First-principles data

* orthorhombic C5TiW4 (space group Amm2): WC calculated E_g 0.00 eV
* rhombohedral Al4As3P (space group R3m), biaxial ε_∥ = -1%, (0001) plane: HSE06 calculated E_g 1.99 eV
* rhombohedral Cl6Cu2InTl (space group R-3), at a pressure of 4 GPa: HSE06 calculated E_g 3.25 eV
* tetragonal As4Cd2GeSi (space group I-4), at a pressure of 3 GPa: PBEsol calculated E_g 0.40 eV
* TlSe-type InTe2Tl: AK13 calculated E_g 0.85 eV [lab value: band gap = 0.86 eV (indirect)]
* hexagonal CGaMn2 (space group P6_3/mmc), in the unit cell of Mo2GaC: rSCAN calculated E_g 0.00 eV
* orthorhombic Al5AsN2P2 (space group Imm2): HISS calculated E_g 2.17 eV
* rhombohedral MgTe (space group R-3m), +2% uniaxial deformation along [11-20]: TASK calculated E_g 3.53 eV [lab value: unstrained MgTe (phase not stated): band gap = 3.49 eV]